Calculated properties

r2SCAN gives MgRhRuSi in F4̄3m a formation energy of -0.63 eV/atom.
MS2 gives Cr3Si-type trimolybdenum silicide a density of states within about 0.4 eV of the Fermi level of 0.473 states/eV per atom.
r2SCAN+SOC gives Ti replacing Hf (TiHf) in CoHf₂Ni in P4/mmm (1 in 16) a density of states within about 0.4 eV of the Fermi level of 0.932 states/eV per atom.
PBEsol gives As replacing Sb (AsSb) (8-fold site) in CuSb₃Zr₂ in P4̄m2 (1 in 12) a lattice constant a of 3.861 Å, a lattice constant c of 8.506 Å, a mean distance from the doped site to its 8 nearest neighbours of 2.773 Å and a change in volume per atom of -1.423 %.